formula & space group & case & theory & frequency below which heat is carried in 100 nm grains (50%) [cm-1] & frequency below which heat is carried in 100 nm grains (90%) [cm-1] \\
\hline
monoclinic ordered BeSnAs$_{1.5}$P$_{0.5}$ & C2, no. 5 & T = 300 K & r²SCAN & 67 & 142 \\